DFT results

Calculations on S at the Cu(111)/3C-SiC(111) coincidence interface with Si-terminated SiC (most stable site, one solute atom per 0.72 nm², matched at 13:9 surface cells, rotated by 13.9°, SiC strained by -1.4% and -1.4%) with r²SCAN (remark: an idealized interface, with no sites tried inside the SiC) yield a distance from the S solute to the nearest Si atom of 2.20 angstrom, a distance from the S solute to the nearest Cu atom of 2.53 angstrom, a S solute charge from Bader analysis of -1.07 e, a μ<sub>Hirshfeld</sub>(S solute) of 0.00 Bohr magnetons and a sulfur solute atomic volume from Voronoi analysis of 13.2 Å³.
With r²SCAN, we obtain for sulfur substituting for silicon at the (211) twin boundary in C11b WSi<sub>2</sub> (most stable site, one solute atom per 0.85 nm²) a distance from the S solute to the nearest Si atom of 2.28 angstrom, a distance from the S solute to the nearest W atom of 2.50 angstrom, a S solute charge from Bader analysis of -1.10 e and a sulfur solute atomic volume from Voronoi analysis of 14.1 Å³.